Simulation summary

MnN2Se2 (space group P-3m1), -3% biaxial strain in the (0001) plane
functional: PBEsol+DMFT
largest screened d-shell local moment in the paramagnetic phase: 3.325 Bohr magnetons
maximum short-time (τ = 0) d-shell moment: 3.549 Bohr magnetons